First-principles data

AgScS₂ (I-42d) | PET-MAD-S 1.6 (machine-learned potential) | polycrystalline shear modulus in the Voigt-Reuss-Hill approximation: 7.39 GPa | E_Hill: 21.24 GPa | elastic stiffness constant C11: 61.82 GPa | elastic stiffness constant C12: 51.61 GPa | elastic stiffness constant C13: 53.54 GPa | elastic stiffness constant C33: 64.10 GPa
AgHg₂InS₄ (I-42m) | r2SCAN+D3(BJ) | E_form: -0.44 eV/atom
Pt₆SnPb₅ (R32), (0001) biaxial strain, ε = -0.75% | rev-vdW-DF2 | density of states within about 0.4 eV of the Fermi energy: 0.476 states/eV per atom | strain energy per atom: 1.212 meV per atom | average in-plane stress (tensile positive): -1.234 GPa
Ta₃Nb₂Mo (Cmmm) | HSE06 | E_form: -0.08 eV/atom